DFT results

r²SCAN run on Si2CGe (P-4m2), biaxial ε∥ = -1%, (001) plane finished: DOS within ~0.2 eV of EF = 0.145 states/eV per atom, strain energy = 2.170 meV/atom, direction-averaged in-plane stress σip (positive for tension) = -1.940 GPa
r²SCAN run on V3MoO6 (R3) (remark: doubtful) finished: DOS within ~0.2 eV of EF = 0.479 states/eV per atom, spin polarization near EF = 96.84 %, maximum site-projected spin moment = 1.898 Bohr magnetons